Calculated properties

Compound & Space group & Theory & Remark & Highest zone-center phonon [cm-1] \\
\hline
Sc₂AgGa₂ & C2/m & DFT (PBEsol) & without LO-TO splitting & 253 \\
LaRhNiP2 & P4/nmm & PET-OMat-S (machine-learned potential) & without LO-TO splitting & 347 \\
ordered Mg₀.₂₅Zn₀.₇₅Se₀.₂₅Te₀.₇₅ & Cm & DFT (PBEsol) & without LO-TO splitting & 287 \\
CaMgBi & I4/mmm & DFT (PBEsol) & without LO-TO splitting & 233 \\
LaRh₄Sn₆ & I4̄2m & PET-OMat-S (machine-learned potential) & without LO-TO splitting & 225 \\
BaNi₂Si & R3̄m & MACE-MPA-0 (machine-learned potential) & without LO-TO splitting & 326 \\
L12 Co₃Pd & - & MACE-MPA-0 (machine-learned potential) & without LO-TO splitting & 211 \\
Zr5TiZn6 & Cmmm & SevenNet-0 (machine-learned potential) & doubtful: it relaxed to a cell whose proportions differ from the given one's by over 8%; without LO-TO splitting & 182 \\
VW₂CN₂ & P6̄m2 & MACE-MPA-0 (machine-learned potential) & without LO-TO splitting & 475 \\
BaMg₂Au & Cmcm & DFT (PBEsol) & without LO-TO splitting & 230 \\
ordered Cd₀.₂₅Hg₀.₅Zn₀.₂₅S & I4̄2m & DFT (PBEsol) & without LO-TO splitting & 299 \\
Fe₂Pd₅ & C2/c & DFT (PBEsol) & without LO-TO splitting & 239 \\
Sc4RhCu2Ga & R-3m & DFT (PBEsol) & without LO-TO splitting & 249 \\
RuNiCu & Imm2 & MACE-MPA-0 (machine-learned potential) & without LO-TO splitting & 219 \\
Sc₂Zr₂Ag & I4/mmm & SevenNet-l3i5 (machine-learned potential) & without LO-TO splitting & 196 \\
Ta₃Mo₂ & I4/mmm & DFT (PBEsol) & without LO-TO splitting & 234 \\